Calculated properties

wurtzite AlAs in P63mc, -3.6% uniaxial strain along [11-20] by GFN1-xTB (tight binding) => elastic strain energy 7.615 meV per atom, uniaxial normal stress (compression negative) -3.275 GPa